Relaxed structures from a DFT study of MoBr4 adsorbed on Si-terminated tetragonal MoSi2(112) precovered with 16.9 Si per nm²

They can include metastable forms and reference structures, such as a clean host or a free molecule. Learned potentials proposed many of the starting structures, and made any amorphous part.

A slab (Br4Mo25Si81, net moment 0.6 μB), relaxed in rev-vdW-DF2 with the first 48 atoms held:
110
Lattice="12.8556 0 0 -3.222 9.6417 0 0 0 27.5" pbc="T T F"
Si 3.178 3.18 6
Si 9.606 3.18 6
Si -0.039 6.394 6
Si 6.389 6.394 6
Si 3.172 9.608 6
Si 9.6 9.608 6
Si 5.609 2.397 6.673
Si 12.036 2.397 6.673
Si 2.392 5.611 6.673
Si 8.82 5.611 6.673
Si -0.825 8.825 6.673
Si 5.603 8.825 6.673
Mo 1.581 1.583 7.321
Mo 8.009 1.583 7.321
Mo 4.793 4.797 7.321
Mo 11.22 4.797 7.321
Mo 1.576 8.011 7.321
Mo 8.004 8.011 7.321
Si 3.982 0.769 7.968
Si 10.41 0.769 7.968
Si 0.765 3.983 7.968
Si 7.193 3.983 7.968
Si 3.977 7.197 7.968
Si 10.404 7.197 7.968
Si 3.196 3.199 8.641
Si 9.624 3.199 8.641
Si -0.02 6.413 8.641
Si 6.407 6.413 8.641
Si 3.191 9.627 8.641
Si 9.619 9.627 8.641
Mo 5.597 2.385 9.289
Mo 12.024 2.385 9.289
Mo 2.38 5.599 9.289
Mo 8.808 5.599 9.289
Mo -0.836 8.813 9.289
Mo 5.591 8.813 9.289
Si 1.57 1.571 9.937
Si 7.997 1.571 9.937
Si 4.781 4.785 9.937
Si 11.209 4.785 9.937
Si 1.564 7.999 9.937
Si 7.992 7.999 9.937
Si 4 0.787 10.609
Si 10.428 0.787 10.609
Si 0.784 4.001 10.609
Si 7.212 4.001 10.609
Si 3.995 7.215 10.609
Si 10.423 7.215 10.609
Mo 3.181 3.186 11.317
Mo 9.603 3.188 11.289
Mo -0.019 6.382 11.295
Mo 6.414 6.42 11.311
Mo 3.166 9.63 11.253
Mo 9.631 9.629 11.322
Si 5.576 2.416 11.867
Si 12.01 2.402 11.911
Si 2.369 5.59 11.892
Si -0.829 8.794 11.923
Si 5.601 8.816 11.92
Si 8.835 5.588 12.001
Si 1.62 7.988 12.385
Si 1.633 1.588 12.54
Si 8.015 8.095 12.51
Si 8.01 1.611 12.565
Si 4.769 4.831 12.627
Si 11.139 4.768 12.747
Mo 10.379 0.829 13.224
Mo 7.109 3.995 13.209
Mo 3.954 7.258 13.153
Mo 4.073 0.699 13.288
Mo 0.796 3.936 13.331
Mo -2.318 7.254 13.285
Si 3.247 9.596 13.719
Si 6.72 6.419 13.811
Si 9.39 3.145 13.926
Si 3.217 3.161 13.94
Si 0.034 6.351 13.858
Si 9.588 9.595 13.902
Si 5.993 2.123 14.473
Si 2.771 5.418 14.475
Si 11.588 2.913 14.58
Si -0.849 9.063 14.664
Si 5.412 9.357 14.725
Si 1.561 8.079 14.781
Si 8.683 7.357 15.018
Si 1.078 1.897 15.154
Si 6.015 4.67 15.467
Si 11.041 0.015 15.597
Si 5.145 6.938 15.568
Si -1.732 6.309 15.698
Si 3.427 1.585 15.769
Si 0.311 4.801 15.882
Si 8.075 3.691 15.994
Si 3.077 7.639 16.576
Si 6.522 1.932 16.761
Si 4.194 3.818 16.755
Si 2.401 5.387 16.866
Si -1.269 8.352 16.881
Si -0.4 1.228 17.016
Si 11.56 3.405 16.951
Si 6.505 8.25 17.016
Si 4.474 9.54 17.015
Si 9.701 5.003 17.092
Si 8.68 7.202 17.434
Mo 4.478 1.795 18.177
Br 0.767 8.739 18.185
Si -2.901 9.038 18.403
Br 2.085 2.288 18.879
Br 5.105 4.242 19.082
Br 6.11 0.988 19.907

A slab (Br4Mo25Si81, net moment 0.5 μB), relaxed in rev-vdW-DF2 with the first 48 atoms held:
110
Lattice="12.8556 0 0 -3.222 9.6417 0 0 0 27.5" pbc="T T F"
Si 3.178 3.18 6
Si 9.606 3.18 6
Si -0.039 6.394 6
Si 6.389 6.394 6
Si 3.172 9.608 6
Si 9.6 9.608 6
Si 5.609 2.397 6.673
Si 12.036 2.397 6.673
Si 2.392 5.611 6.673
Si 8.82 5.611 6.673
Si -0.825 8.825 6.673
Si 5.603 8.825 6.673
Mo 1.581 1.583 7.321
Mo 8.009 1.583 7.321
Mo 4.793 4.797 7.321
Mo 11.22 4.797 7.321
Mo 1.576 8.011 7.321
Mo 8.004 8.011 7.321
Si 3.982 0.769 7.968
Si 10.41 0.769 7.968
Si 0.765 3.983 7.968
Si 7.193 3.983 7.968
Si 3.977 7.197 7.968
Si 10.404 7.197 7.968
Si 3.196 3.199 8.641
Si 9.624 3.199 8.641
Si -0.02 6.413 8.641
Si 6.407 6.413 8.641
Si 3.191 9.627 8.641
Si 9.619 9.627 8.641
Mo 5.597 2.385 9.289
Mo 12.024 2.385 9.289
Mo 2.38 5.599 9.289
Mo 8.808 5.599 9.289
Mo -0.836 8.813 9.289
Mo 5.591 8.813 9.289
Si 1.57 1.571 9.937
Si 7.997 1.571 9.937
Si 4.781 4.785 9.937
Si 11.209 4.785 9.937
Si 1.564 7.999 9.937
Si 7.992 7.999 9.937
Si 4 0.787 10.609
Si 10.428 0.787 10.609
Si 0.784 4.001 10.609
Si 7.212 4.001 10.609
Si 3.995 7.215 10.609
Si 10.423 7.215 10.609
Mo 3.181 3.185 11.317
Mo 9.603 3.188 11.289
Mo -0.018 6.381 11.294
Mo 6.415 6.42 11.311
Mo 3.166 9.63 11.252
Mo 9.631 9.629 11.322
Si 5.576 2.416 11.866
Si 12.01 2.402 11.911
Si 2.369 5.59 11.891
Si -0.828 8.792 11.924
Si 5.601 8.816 11.92
Si 8.836 5.589 12
Si 1.62 7.988 12.383
Si 1.633 1.587 12.541
Si 8.015 8.095 12.51
Si 8.011 1.613 12.564
Si 4.768 4.831 12.628
Si 11.138 4.766 12.749
Mo 10.379 0.828 13.225
Mo 7.108 3.995 13.208
Mo 3.954 7.259 13.153
Mo 4.074 0.699 13.288
Mo 0.797 3.935 13.332
Mo -2.318 7.253 13.285
Si 3.248 9.599 13.718
Si 6.719 6.418 13.81
Si 9.388 3.146 13.929
Si 3.219 3.159 13.942
Si 0.034 6.35 13.858
Si 9.59 9.594 13.902
Si 5.987 2.129 14.471
Si 2.774 5.417 14.472
Si 11.586 2.912 14.579
Si -0.849 9.064 14.663
Si 5.41 9.356 14.725
Si 1.568 8.073 14.778
Si 8.682 7.353 15.019
Si 1.076 1.899 15.157
Si 6.017 4.668 15.467
Si 11.042 0.008 15.596
Si 5.144 6.937 15.568
Si -1.73 6.304 15.699
Si 3.427 1.579 15.768
Si 0.311 4.795 15.881
Si 8.075 3.687 15.999
Si 3.075 7.636 16.581
Si 6.51 1.924 16.759
Si 4.197 3.816 16.759
Si 2.402 5.384 16.862
Si -1.27 8.352 16.877
Si -0.402 1.223 17.017
Si 11.559 3.401 16.952
Si 6.505 8.245 17.02
Si 4.474 9.538 17.011
Si 9.703 4.999 17.095
Si 8.679 7.195 17.436
Mo 4.475 1.791 18.179
Br 0.769 8.735 18.179
Si -2.902 9.031 18.401
Br 2.081 2.294 18.871
Br 5.104 4.24 19.082
Br 6.109 0.993 19.906

A slab (Br4Mo25Si81), relaxed in rev-vdW-DF2 with the first 48 atoms held:
110
Lattice="12.8556 0 0 -3.222 9.6417 0 0 0 27.5" pbc="T T F"
Si 3.178 3.18 6
Si 9.606 3.18 6
Si -0.039 6.394 6
Si 6.389 6.394 6
Si 3.172 9.608 6
Si 9.6 9.608 6
Si 5.609 2.397 6.673
Si 12.036 2.397 6.673
Si 2.392 5.611 6.673
Si 8.82 5.611 6.673
Si -0.825 8.825 6.673
Si 5.603 8.825 6.673
Mo 1.581 1.583 7.321
Mo 8.009 1.583 7.321
Mo 4.793 4.797 7.321
Mo 11.22 4.797 7.321
Mo 1.576 8.011 7.321
Mo 8.004 8.011 7.321
Si 3.982 0.769 7.968
Si 10.41 0.769 7.968
Si 0.765 3.983 7.968
Si 7.193 3.983 7.968
Si 3.977 7.197 7.968
Si 10.404 7.197 7.968
Si 3.196 3.199 8.641
Si 9.624 3.199 8.641
Si -0.02 6.413 8.641
Si 6.407 6.413 8.641
Si 3.191 9.627 8.641
Si 9.619 9.627 8.641
Mo 5.597 2.385 9.289
Mo 12.024 2.385 9.289
Mo 2.38 5.599 9.289
Mo 8.808 5.599 9.289
Mo -0.836 8.813 9.289
Mo 5.591 8.813 9.289
Si 1.57 1.571 9.937
Si 7.997 1.571 9.937
Si 4.781 4.785 9.937
Si 11.209 4.785 9.937
Si 1.564 7.999 9.937
Si 7.992 7.999 9.937
Si 4 0.787 10.609
Si 10.428 0.787 10.609
Si 0.784 4.001 10.609
Si 7.212 4.001 10.609
Si 3.995 7.215 10.609
Si 10.423 7.215 10.609
Mo 3.178 3.184 11.265
Mo 9.596 3.181 11.274
Mo -0.017 6.38 11.293
Mo 6.401 6.425 11.341
Mo 3.176 9.612 11.302
Mo 9.625 9.637 11.274
Si 5.594 2.411 11.894
Si 12.016 2.419 11.891
Si 2.379 5.599 11.905
Si -0.816 8.784 11.902
Si 5.616 8.826 11.894
Si 8.802 5.571 12.037
Si 1.612 1.581 12.512
Si 1.641 7.964 12.49
Si 8.025 8.064 12.526
Si 8.014 1.604 12.605
Si 4.789 4.803 12.62
Si 11.132 4.788 12.694
Mo 10.418 0.844 13.186
Mo 7.11 3.981 13.236
Mo 4.046 7.247 13.235
Mo -2.395 7.268 13.224
Mo 4.044 0.72 13.278
Mo 0.82 3.978 13.306
Si 12.783 0.022 13.796
Si 3.23 3.088 13.778
Si 3.251 9.592 13.826
Si -0.01 6.385 13.878
Si 6.477 6.511 13.921
Si 9.366 3.118 13.968
Si 11.593 2.987 14.518
Si 2.909 5.277 14.464
Si 5.542 9.046 14.548
Si 5.969 2.125 14.643
Si -1.038 9.012 14.587
Si 1.208 8.245 14.909
Si 1.12 2.015 15.092
Si 8.615 7.484 15.115
Si -1.922 6.232 15.539
Si 11.136 0.138 15.585
Si 6.119 4.748 15.622
Si 3.448 1.533 15.716
Si 3.175 7.325 15.746
Si 0.419 4.915 15.891
Si 8.124 3.592 16.091
Si 4.468 3.375 16.803
Si 11.662 3.48 16.856
Si 2.622 5.141 16.898
Si 5.587 6.716 16.944
Si 6.139 8.966 16.871
Si -0.63 9.282 16.916
Si -0.249 1.325 16.979
Si 6.521 2.023 16.999
Si 9.782 4.896 17.169
Si 9.769 7.3 17.29
Si 4.002 9.475 17.674
Mo 3.391 7.104 18.167
Br 0.81 7.928 18.341
Si -2.447 9.363 18.493
Br 5.665 6.041 19.176
Br 2.384 5.63 20.049
Br 3.971 9.309 20.011

A slab (Br4Mo25Si81, net moment 1.1 μB), relaxed in rev-vdW-DF2 with the first 48 atoms held:
110
Lattice="12.8556 0 0 -3.222 9.6417 0 0 0 27.5" pbc="T T F"
Si 3.178 3.18 6
Si 9.606 3.18 6
Si -0.039 6.394 6
Si 6.389 6.394 6
Si 3.172 9.608 6
Si 9.6 9.608 6
Si 5.609 2.397 6.673
Si 12.036 2.397 6.673
Si 2.392 5.611 6.673
Si 8.82 5.611 6.673
Si -0.825 8.825 6.673
Si 5.603 8.825 6.673
Mo 1.581 1.583 7.321
Mo 8.009 1.583 7.321
Mo 4.793 4.797 7.321
Mo 11.22 4.797 7.321
Mo 1.576 8.011 7.321
Mo 8.004 8.011 7.321
Si 3.982 0.769 7.968
Si 10.41 0.769 7.968
Si 0.765 3.983 7.968
Si 7.193 3.983 7.968
Si 3.977 7.197 7.968
Si 10.404 7.197 7.968
Si 3.196 3.199 8.641
Si 9.624 3.199 8.641
Si -0.02 6.413 8.641
Si 6.407 6.413 8.641
Si 3.191 9.627 8.641
Si 9.619 9.627 8.641
Mo 5.597 2.385 9.289
Mo 12.024 2.385 9.289
Mo 2.38 5.599 9.289
Mo 8.808 5.599 9.289
Mo -0.836 8.813 9.289
Mo 5.591 8.813 9.289
Si 1.57 1.571 9.937
Si 7.997 1.571 9.937
Si 4.781 4.785 9.937
Si 11.209 4.785 9.937
Si 1.564 7.999 9.937
Si 7.992 7.999 9.937
Si 4 0.787 10.609
Si 10.428 0.787 10.609
Si 0.784 4.001 10.609
Si 7.212 4.001 10.609
Si 3.995 7.215 10.609
Si 10.423 7.215 10.609
Mo 3.177 3.204 11.311
Mo 9.609 3.178 11.283
Mo -0.022 6.382 11.279
Mo 6.418 6.425 11.327
Mo 3.17 9.629 11.254
Mo 9.63 9.635 11.305
Si 5.58 2.422 11.887
Si 12.021 2.399 11.912
Si 2.361 5.592 11.937
Si -0.827 8.799 11.906
Si 5.602 8.808 11.931
Si 8.832 5.584 12.005
Si 1.597 8.008 12.376
Si 1.633 1.592 12.528
Si 8.022 8.082 12.51
Si 8.011 1.59 12.595
Si 4.785 4.851 12.628
Si 11.14 4.769 12.731
Mo 4.067 0.722 13.228
Mo 10.409 0.816 13.233
Mo 7.122 3.974 13.211
Mo -2.334 7.264 13.237
Mo 3.928 7.287 13.187
Mo 0.782 3.937 13.31
Si 3.207 9.631 13.748
Si 0.014 6.35 13.846
Si 9.425 3.137 13.884
Si 3.192 3.254 13.879
Si 6.747 6.387 13.883
Si 9.6 9.611 13.89
Si 5.949 2.159 14.618
Si 11.603 2.957 14.579
Si 2.913 5.487 14.639
Si -0.824 9.041 14.566
Si 5.359 9.264 14.661
Si 1.614 8.014 14.78
Si 8.706 7.373 15.015
Si 1.099 1.949 15.136
Si 5.946 4.573 15.484
Si 5.062 6.796 15.535
Si 3.44 1.62 15.627
Si -1.776 6.32 15.642
Si 7.765 9.601 15.611
Si 8.123 3.724 15.884
Si 0.418 4.905 15.908
Si -0.781 8.181 16.759
Si -0.407 1.265 16.948
Si 6.814 1.977 16.871
Si 11.636 3.484 16.939
Si 4.237 9.352 16.913
Si 4.685 3.124 17.039
Si 2.495 5.57 16.978
Si 6.332 8.203 17.009
Si 9.738 4.976 17.071
Si 2.189 8.032 17.094
Si 8.616 7.106 17.41
Si -2.752 8.942 18.046
Mo 0.45 8.594 18.779
Br 3.375 1.366 19.208
Br -0.341 6.334 19.456
Br 2.635 8.346 20.001
Br -2.918 9.084 20.31
